First-principles data

compound, space group, system, functional, remark, result
WMoRu3Ir3, "Amm2, orthorhombic", -, HISS, -, calculated band gap 0.0 eV
Co3RhSi8, "P422, tetragonal", -, HSE, -, calculated band gap 0.0 eV
Co4Al3Si, "P4/mmm, tetragonal", -, PET-OMat-S (machine-learned potential), -, bulk modulus 183 GPa
TaNbAsP, Pmm2, -1% biaxial strain in the (001) plane, HSE, -, "density of states within about 0.2 eV of the Fermi level 0.091 states/eV per atom; energy relative to the unstrained cell 4.137 meV/atom; mean in-plane stress, positive in tension -3.947 GPa"
InGa2AlP3Sb, "Cm, monoclinic", -, GFN1-xTB (tight binding), -, bulk modulus 67 GPa
Zr2Cu4ZnAl, "P-3m1, trigonal", -, GGA-PBEsol, -, volume 15 Å³ per atom
K2TeO4, "I4/mmm, tetragonal", -, mBEEF, -, energy of formation -1.6 eV per atom
CsVBr6, "C2/m, monoclinic", -, PBEsol+DMFT, -, largest lasting moment of a d shell in the paramagnet 0.148 μB; largest instantaneous moment of a d shell 1.663 μB
RuAl2, Fddd, -, LDA, -, volume 13 Å³ per atom
MgHgTe2, "Pmn2_1, orthorhombic", at 1 GPa, LDA, -, calculated smallest direct gap 0.473 eV
RbZn2AlS4, I-42m, -, vdW-DF-cx, doubtful: it includes the strain energy of another functional's geometry, energy of formation -1.0 eV per atom
AgAl4, "I4/mmm, tetragonal", -, LDA, -, volume 16 Å³ per atom
BaCuP, P-6m2, -, HSE, -, calculated smallest direct gap 1.281 eV
Cs3LiMoWO8, "P3m1, trigonal", -, GGA-PBEsol, -, shear modulus (Hill average) 7.52 GPa; Young's modulus (Hill average) 20.08 GPa; elastic constant C11 44.85 GPa; elastic constant C12 21.03 GPa; elastic constant C13 5.65 GPa
Ta4ZnC2P, "P-6m2, hexagonal", -, LAK, -, volume 14 Å³ per atom
Mg3RhGa2, "Immm, orthorhombic", +2% [100] uniaxial strain, r²SCAN, without LO-TO splitting, top optical phonon 294 cm⁻¹